1. PdTaNb2Si4 in Pm: PET-OMat-S (machine-learned potential) formation energy from the elements -0.38 eV per atom
2. ordered Mg0.5Zn0.5O in R3m: LDA (remark: doubtful: it includes the strain energy of another functional's geometry) formation energy from the elements -2.32 eV per atom